Computed values

| Crystal | Symmetry | Theory | Density of states N(E) averaged over approximately EF ± 0.2 eV [states/eV per atom] | Spin polarisation near the Fermi level [%] | Maximum site-projected spin moment [Bohr magnetons] |
|---|---|---|---|---|---|
| Fe2CoPt3 | P2/m | HSE06 | 0.241 | -31.57 | 3.645 |